Within r2SCAN with half a core hole, an O atom (neighbours Ga at 1.83 Å (which has 4 O), In at 2.08 Å (5 O), Zn at 2.18 Å (4 O), In at 2.36 Å (6 O)) in amorphous InGaZnO4 of low density (5.24 g/cm³) (defect-free, quenched sample 3, 1 eV broadening, energy scale calibrated to ZnO's measured peak) (remark: such values missed their lab check; a learned potential made the glass) is found to have an oxygen K-edge XAS onset (0.25 Mb cross-section threshold) of 531.83 eV, an absorption-weighted mean photon energy ⟨E⟩ at the O K edge from 528 to 548 eV of 538.89 eV, an oxygen K-edge absorption peak energy (1st of 3 peaks) of 534.8 eV, an O K-edge NEXAFS peak energy (2nd peak out of 3) of 538.6 eV and an O K-edge XANES peak position (peak 3 of 3) of 544.3 eV.